Formula; Space group; System; Functional; Remark; Result
Sn2Ge6Se6TeS; No. 44; -; PET-OMat-S (machine-learned potential); -; formation enthalpy -0.2 eV atom⁻¹
Hf2NbC3; No. 139; neutral Hf vacancy defect, 30-atom cell; DFT-r2SCAN; -; "average nearest-neighbor outward relaxation at the defect site 0.083 Å; largest displacement magnitude among host-lattice atoms 0.137 Å"
AgCuS; Pnma; (100) surface, 11.9 Å film; DFT-PBEsol; -; E_vac − E_VBM 3.5 eV
Ba2PdPH(100) surface; No. 11; 13.0 Å film; DFT-r2SCAN; -; calculated Eg (direct) 0.421 eV
Ta2Nb4Si5; C2/c; W substituting for Ta, 1 in 8; PET-OMAD-S (machine-learned potential); -; substitution energy E_sub 0.5 eV
Ti6ZnBi; P-6m2; -; rSCAN; -; average DOS within approximately ±0.4 eV of the Fermi level 1.103 states/eV per atom
In6AlGaPtO8; No. 216; -; DFT-HSE06; -; "volumetric mass density 7.410 g/cc; average distance from each atom to its closest neighbor 2.032 Å; a-axis lattice constant 9.979 Å; mean Ga–neighbor distance (4 nearest neighbors) 1.890 Å; mean Al–neighbor distance (4 nearest neighbors) 1.816 Å"
SnGe3Si10; No. 160; -; SOGGA; -; average DOS within approximately ±0.4 eV of the Fermi level 0.104 states/eV per atom
Mg12In3Ga; No. 123; Mg-site Au (site 4 of 5), 1 in 48; rev-vdW-DF2; -; average DOS within approximately ±0.4 eV of the Fermi level 0.385 states/eV per atom
Sc3Zr(11-20) surface; No. 187; 8.1 Å film; DFT-HSE06; doubtful: it includes the strain energy of another functional's geometry; E_surf 1.4 J/m2
In3Ga3N5As; No. 8; N-site S (site 4 of 5), 1 in 15; DFT-PBEsol; -; average DOS within approximately ±0.4 eV of the Fermi level 0.126 states/eV per atom
Sb3Se4; No. 12; sheet, 2 layers; rev-vdW-DF2; -; work function Φ 4.8 eV